Crystal  Space group  Theory  Remark  Magnetization M [μB/atom]
Ba3Ta5O15  P4/mbm  r²SCANh  -  0.00
monoclinic Fe9Co2  #12  r2SCAN  -  2.50
rhombohedral CsCeS2  #166  r²SCAN+rVV10  the magnetic order is undecided  0.25
orthorhombic Ti6NbRh5  #71  r2SCAN  -  0.00
rhombohedral MgAl10O16  #160  r2SCAN  -  0.00
m-zirconia  -  r2SCAN  -  0.00
monoclinic NaBaPS4  #11  r²SCAN+rVV10  -  0.00
cubic titanium orthosilicate  #216  r2SCAN  -  0.00
tetragonal Hf5Te4  #87  vdW-DF-cx  -  0.00
tetragonal nickel rhodite  -  r2SCAN  -  0.00
TiTa2O6  C2/m  r2SCAN  the magnetic order is undecided  0.11
monoclinic bismuth nickelate  #14  r2SCAN  the magnetic order is undecided  0.20
hexagonal Sc2Fe3Ir  #194  r2SCAN  -  1.06
monoclinic LaMg3(CN2)2F5  #8  HSE06  -  0.00
ScZr3N4  Pm-3m  PBEsol  -  0.00
tetragonal Re2Be  #140  r2SCAN  -  0.00
orthorhombic Er3Fe2Si3  #63  PBEsol  4f moments left out  0.00
hexagonal KZnP  #194  LAK  -  0.00
trigonal V2Mn4Al3  #164  r2SCAN  -  0.00
Sr3Zn2P4  C2/m  LAK  -  0.00
tetragonal MnGa2  #123  r2SCAN  -  0.00
hexagonal BaAlO(BO3)  #174  r²SCAN+rVV10  -  0.00
YAsTe  Pnma  r2SCAN  -  0.00
orthorhombic LaPtSi2  #63  r2SCAN  -  0.00
orthorhombic copper selenophosphate  #31  r2SCAN  -  0.00
CaSiP2  I-42d  r2SCAN  -  0.00
tetragonal ScAsSe  #129  r²SCAN+rVV10  -  0.00
C40 VSi2  P6422  r2SCAN  the magnetic order is undecided  0.07
Ga4SiO8  C2/m  r2SCAN  -  0.00
trigonal Sr2Bi2S5  #164  rev-vdW-DF2  -  0.00
rhombohedral Pd3Tl2S2  #166  r2SCAN  -  0.00
rhombohedral Te4O9  #148  r2SCAN  -  0.00